Computed values

* Ti(NMe2)4 adsorbed on chlorinated rutile TiO2(110), with 2.6 terminal Cl and 2.6 bridging Cl per nm², molecular adsorption, coverage 0.87 nm⁻²: r²SCAN+rVV10 (remark: not checked against measurements; the gap nearly closes, so it's sensitive to the cell and method; depends on the slab's thickness) adsorption energy (negative if bound) -1.20 eV